1. iron cobalt nickel oxide (Fe2CoNi3O8) (R-3m): PBEsol (remark: doubtful: the cell and its end members may not have kept one structure) FeNi2O4–FeCo2O4 mixing energy (Fd-3m endmembers as reference) -105.4 meV/atom